DFT results

Compound & Space group & System & Method & Remark & ΔE$_{sub}$ [eV] \\
\hline
CuCr$_2$Se$_4$ & I4$_1$/amd & Ti$_{Cr}$ defect, on 1 of 8 sublattice sites & DFT (r2SCAN) & doubtful: it includes the strain energy of another functional's geometry & -1.53 \\
ordered Ta$_{0.5}$Nb$_{0.5}$Co$_3$ & P4/mmm & Ti$_{Ta}$ defect, on 1 of 4 sublattice sites & MACE-MPA-0 (machine-learned potential) & - & -0.11 \\